First-principles data

[r2SCAN+rVV10] ZrN (100)/InGaO3 (10-12) interface (remark: this method failed a lab check: work of separation): work of separation = 2.74 J/m²
[r2SCAN+rVV10] Pm-3n Nb3Sn(110) on F-43m InAs(110) (remark: this method failed a lab check: work of separation): work of separation = 3.06 J/m²
[r2SCAN+rVV10] YCuS2 (100)/Li3TaO4 (001) interface: work of separation = 0.81 J/m², shortest distance across = 2.20 Å, interface dipole = 1.82 eV
[r2SCAN+rVV10] cubic ZnS (110)/BaPdS2 (110) interface: work of separation = 0.51 J/m², shortest distance across = 2.36 Å, interface dipole = 1.65 eV
[r2SCAN+rVV10] Ag2SO4 (011)/Bi2S3 (100) interface: work of separation = 0.68 J/m², shortest distance across = 2.53 Å, interface dipole = 0.77 eV
[r2SCAN+rVV10] cubic HfO2 (110)/CdZnTe2 (112) [zincblende (110)] interface: work of separation = 0.80 J/m², shortest distance across = 1.87 Å, interface dipole = -1.70 eV
[r2SCAN+rVV10] Sn (100) coating on RuB2 (210): work of separation = 1.79 J/m², work of adhesion (at most twice the metal's surface energy) = 1.19 J/m², contact angle = 0 degrees, spacing = 1.52 Å
[r2SCAN+rVV10] Al3Sc (111) coating on Sr-terminated SrVO3 (001) (remark: this method failed its lab check): work of separation = 0.99 J/m², work of adhesion (at most twice the metal's surface energy) = 0.99 J/m², contact angle = 110 degrees
[r2SCAN+rVV10] CaAl4O7 (100)/AgAlSe2 (110) interface: work of separation = 1.05 J/m², shortest distance across = 1.75 Å, interface dipole = -1.32 eV
[r2SCAN+rVV10] cubic CdS (100)/CdGeAs2 (100) interface, fit 3: work of separation = 1.33 J/m², shortest distance across = 2.35 Å, interface dipole = -0.20 eV
[r2SCAN+rVV10] BeO (11-20)/SrMg2Sb2 (10-11) interface: work of separation = 0.34 J/m², shortest distance across = 2.29 Å, interface dipole = -0.49 eV
[r2SCAN+rVV10] Dy2O3 (110)/InP (110) interface: work of separation = 0.76 J/m², shortest distance across = 2.15 Å, interface dipole = -1.72 eV
[r2SCAN+rVV10] MgAl2O4 (111)/MgB9N (0001) interface: work of separation = 3.13 J/m², shortest distance across = 1.61 Å, interface dipole = -3.60 eV
[r2SCAN+rVV10] P-4m2 Si3Ge(112) [diamond structure (110)] on R-3m Sr2NBr(10-14): work of separation = 1.62 J/m², shortest distance across = 1.66 Å, interface dipole = 2.31 eV
[r2SCAN+rVV10] YAg (111)/WB2 (0001) interface: work of separation = 3.02 J/m², shortest distance across = 2.55 Å, contact potential = -3.06 eV
[r2SCAN+rVV10] Er2O2Se (0001)/Sc2Se3 (001) interface: work of separation = 0.83 J/m², shortest distance across = 2.00 Å, interface dipole = -0.91 eV
[r2SCAN+rVV10] CoGa3 (100)/tetragonal YSi2 (001) interface: work of separation = 2.54 J/m², shortest distance across = 2.22 Å, contact potential = -0.31 eV
[r2SCAN+rVV10] MgO (100)/FeF2 (110) interface: work of separation = 1.14 J/m², shortest distance across = 1.96 Å, interface dipole = -1.99 eV
[r2SCAN+rVV10] F-43m ZnSe(100) on Pm-3m KMgF3(100): work of separation = 0.63 J/m², shortest distance across = 2.07 Å, interface dipole = 0.39 eV
[r2SCAN+rVV10] Nb2Se3 (10-1)/GeAsSe (001) interface (remark: this method failed a lab check: work of separation): work of separation = 0.28 J/m²
[r2SCAN+rVV10] BaSe3 (001)/SrTe (100) interface: work of separation = 0.35 J/m², shortest distance across = 2.99 Å, interface dipole = 0.58 eV
[r2SCAN+rVV10] TaIr3 (110)/Nb3B4 (001) interface: work of separation = 5.07 J/m², shortest distance across = 2.38 Å, contact potential = 0.59 eV
[r2SCAN+rVV10] Tl (0001) coating on WB (110): work of separation = 1.47 J/m², work of adhesion (at most twice the metal's surface energy) = 0.94 J/m², contact angle = 0 degrees, spacing = 2.30 Å
[r2SCAN+rVV10] Li (110) coating on Ti-terminated Ti2AlC (0001): work of separation = 2.05 J/m², work of adhesion (at most twice the metal's surface energy) = 1.10 J/m², contact angle = 0 degrees, spacing = 2.61 Å